First-principles data

- SrPbZr₂O₆ (Pmm2): MACE-MPA-0 (machine-learned potential) (remark: without LO-TO splitting) highest-frequency Γ mode without LO–TO splitting 719 cm⁻¹
- m-hafnium oxide, -3% (010) biaxial strain: PBE orientationally averaged effective hole mass (harmonic average) 1.097 m_0, average in-plane stress (tensile positive) -8.175 GPa